Formula	Space group	Theory	Remark	Result
Ag2GeTe2S	Cmc21	r2SCAN + spin-orbit coupling	The undoped crystal's own electrons and holes change the coefficient by 10 μV/K or more up to 10¹⁸ per cm³ at 300 K, up to 10¹⁹ at 600 K and up to 10²⁰ at 900 K, and the second set's often at heavier doping and lower temperature too. Those values, of which some even have their sign reversed, hang on the gap, and on giving electrons and holes the same relaxation time. r2SCAN usually makes a gap too narrow. HSE06 gives these bands a gap of 0.62 eV	ni at 300 K 1.2e+17 per cm³; ni at 600 K 3.5e+18 per cm³; ni at 900 K 2.2e+19 per cm³
NbAgTeO6	P-31c	r2SCAN + spin-orbit coupling	The undoped crystal's own electrons and holes change the coefficient by 10 μV/K or more up to 10¹⁸ per cm³ at 600 K and up to 10¹⁹ at 900 K, and the second set's often at heavier doping and lower temperature too. Those values, of which some even have their sign reversed, hang on the gap, and on giving electrons and holes the same relaxation time. r2SCAN usually makes a gap too narrow. HSE06 gives these bands a gap of 1.99 eV	ni at 600 K 8.1e+16 per cm³; ni at 900 K 2.5e+18 per cm³
HgGeSe	P3m1	HSE06 + spin-orbit coupling	-	ni at 300 K 3.1e+17 per cm³; ni at 600 K 5.8e+18 per cm³; ni at 900 K 2e+19 per cm³
SnSr3Se4	P4/mmm	HSE06 + spin-orbit coupling	-	ni at 600 K 3.1e+15 per cm³; ni at 900 K 1.2e+17 per cm³
RhLa3O6	R-3	r2SCAN + spin-orbit coupling	The undoped crystal's own electrons and holes change the coefficient by 10 μV/K or more up to 10¹⁸ per cm³ at 900 K, and the second set's often at heavier doping and lower temperature too. Those values hang on the gap, and on giving electrons and holes the same relaxation time. r2SCAN usually makes a gap too narrow. HSE06 gives these bands a gap of 3.23 eV; The holes are so heavy that they may hop rather than move in bands, which the calculation assumes	ni at 900 K 9.8e+16 per cm³
Rb2TeI6	Fm-3m	HSE06 + spin-orbit coupling	-	ni at 900 K 1.5e+16 per cm³
Sn2S3	P21/m	HSE06 + spin-orbit coupling	-	ni at 600 K 6.3e+15 per cm³; ni at 900 K 3.3e+17 per cm³
V2O5	C2/m	r2SCAN + spin-orbit coupling	-	ni at 900 K 6.3e+15 per cm³